We ran HSE06 on r2SCAN geometries on an In atom (bonded to 5 O at 2.07 to 2.15 Å) in amorphous In-Zn oxide (In:Zn = 5:1) (defect-free, quenched sample 3) (remark: such values missed their lab check, which had only other elements; a learned potential made the glass) and found that its quadrupole coupling C_Q of ¹¹⁵In is 201 MHz.

We ran HSE06 on the polar Pca2₁ phase of HfO2 with 12.5 cat.% La and F on 6.25% of anion sites (0 GPa, Hf28La4O60F4 quasirandom supercell, single configuration) and found that its mean static permittivity (at fixed strain) is 22.2, its static permittivity along the long axis a (at fixed strain) is 19.8, its static permittivity along b (at fixed strain) is 22.8 and its static permittivity along the polar axis c (at fixed strain) is 23.8.

We ran r²SCAN on C on O's site near the interface of amorphous HfO2 on amorphous InGaZn4O7 (3.7 Å into the amorphous InGaZn4O7 from interface 1) (remark: one site in one model; shallow levels aren't counted; includes a wider rearrangement of the stack) and found that its stable charge across the gap of amorphous InGaZn4O7 is 4 e.

We ran r²SCAN on cleavage through a sheet of Mo on Ta sites in the (10-10) plane of TaN (P-6m2) (WC-type structure, 2.95 Mo per nm² or 1 per 4 primitive cells of the plane, neutral cell, cut between atomic planes 1.70 Å apart, with N outermost on one side and Ta on the other) (remark: r2SCAN probably overstates the clean faces' magnetism) and found that its traction (at a rigid opening of 0.25 Å) is 46.9 GPa, its traction (at a rigid opening of 0.45 Å) is 58.2 GPa, its traction (at a rigid opening of 0.65 Å) is 53.6 GPa, its traction (at a rigid opening of 0.9 Å) is 43.7 GPa, its traction (at a rigid opening of 1.4 Å) is 14.9 GPa and its traction (at a rigid opening of 2.2 Å) is 2.52 GPa.

We ran PBE0-D3(BJ)//ωB97X-D3(BJ) on the gas-phase protolysis MgCp2 + CH3OH → Mg(CH3O)Cp + CpH (remark: the same calculation in ωB97M-V missed its lab check on activation energies; the saddle lies below the separated products) and found that its activation enthalpy at 298 K (from separated reactants, singlet path) is 10.9 kJ/mol.

When the W(CH3)Br4···Al(CH3)2Br product complex formed by gas-phase ligand exchange between WBr5 and Al(CH3)3 (doublet state) is calculated with PBE0-D3(BJ)//ωB97X-D3(BJ) (remark: not checked against measurements; strong spin-orbit coupling is left out), the enthalpy at 298 K relative to the separated reactants is -146.6 kJ/mol.

When a Ga atom (bonded to 4 O; 2.80 Å from the defect) at interstitial H (charge -1; as H on metal; nearest metals Zn at 1.8 Å, In at 2.0 Å, Zn at 2.6 Å, Ga at 2.8 Å and Ga at 2.9 Å) in a-In–Ga–Zn–O with cation ratio In:Ga:Zn = 1:3:2 is calculated with HSE06 on r2SCAN geometries (remark: such values missed their lab check; a learned potential made the glass; usually not the lowest form at this charge), the quadrupole coupling C_Q of ⁷¹Ga is 6.1 MHz.

We ran HSE06 on Si on C's site next to vanadium (V, which isn't a vacancy) on Si's site in 4H-SiC (P63mc) (4H polytype, charge +2, spin 1/2, on the hexagonal site of C and the hexagonal site of Si, about Cs symmetry, nucleus: V with 4 C at 2.14 to 2.39 Å and 6 Si at 2.17 to 2.64 Å, part of the defect and with the most spin) and found that its net spin on the atom (in its Voronoi cell) is 0.889 electrons, its net s spin on the atom (in its PAW sphere) is 0.008 electrons, its net p spin on the atom (in its PAW sphere) is 0.009 electrons and its net d spin on the atom (in its PAW sphere) is 0.849 electrons.

When an In atom (bonded to 6 O at 2.12 to 2.61 Å) in amorphous In-Ga-Zn oxide (In:Ga:Zn = 1:2:1) (defect-free, quenched sample 7) is calculated with r²SCAN (remark: such values missed their lab check, which had only other elements; a learned potential made the glass), the quadrupole coupling C_Q of ¹¹⁵In is 313 MHz and the field-gradient asymmetry η is 0.31.

We ran PBE0-D3(BJ)//ωB97X-D3(BJ) on the gas-phase reaction Ta(CH3)2(OH)Cl2 + H2O → Ta(CH3)(OH)2Cl2 + CH4 (remark: the same calculation in ωB97M-V missed its lab check on transition metals' reaction enthalpies) and found that its reaction enthalpy at 298 K is -142.3 kJ/mol.

We ran PBEsol on r2SCAN+rVV10 geometries on a freestanding rutile-type SnO2 (P42/mnm) nanosheet with (110) faces and a thickness of 4 cation layers (2 by 1 cell, each surface having taken up 2 NH3 for every 43 Å²) (remark: not checked against measurements; sensitive to the arrangement of H) and found that its magnitude of the difference between its faces' vacuum levels is 0.00 eV.

We ran DD-r2SCAN on the C-La pair (CO–LaHf) in monoclinic hafnium oxide (No. 14) (O site type: 4 × Hf at mean 2.20 Å, spin polarization 1 μB at q = 0 and 0 μB at q = -1) (remark: such values missed their lab check) and found that its emission width at 0 K (electron capture at charge 0) is 0.52 eV.

When CH3O adsorbed on Al-terminated D023-ZrAl3(110) is calculated with rev-vdW-DF2, the net Bader charge on the adsorbate is -0.96 e, the work function change on adsorption (one adsorbate per 1.47 nm²) is -0.31 eV and the highest harmonic wavenumber of the adsorbate is 3021 cm-1.

We ran GGA-PBEsol on the band of the Si-H stretch of SiH bonded to three Si (one mode per cell) beside the reacting site before the step H2O(g) → OH* + H* (at the two atoms of one dimer (bare Si and bare Ge)) on otherwise H-covered Si(001)-2×1 (2.4 nm² cell) and found that its harmonic wavenumber is 2095 cm-1.

We ran r²SCAN on Be solute at the Σ5(310)[001] STGB in fcc Cu (solute coverage of one atom per 0.81 nm²) (remark: this method missed its lab check) and found that its segregation energy from a substitutional site in bulk Cu (negative if bound) (most stable site) is -0.51 eV.

When the etch step (*O)3Si(OH) + HF(g) + NH3(g) → (*O)3SiF + H2O(g) + NH3(g) (HF replacing OH, with NH3 as the proton's relay) on amorphous SiO2 with a free OH density of 1.4 nm⁻² (four-coordinate Si site, Si-O = 1.62/1.63/1.65/1.66 Å in the initial state, 1.62 Å bond dissociates, 1.45 nm² periodic cell) is calculated with HSE06-D3(BJ)//r2SCAN+rVV10 with a ωB97M-V cluster correction (remark: not checked against measurements; one patch of a glass that a learned potential made; one site of one small amorphous model; the surface is metastable, as it has a lower form), the co-adsorption energy of both molecules before reaction (negative if bound) is -1.34 eV, the reaction energy (from the separated reactants to the separated products) is -0.38 eV, the reaction energy (from the separated reactants to the adsorbed products, before desorption) is -0.84 eV and the desorption energy of both gaseous products is 0.47 eV.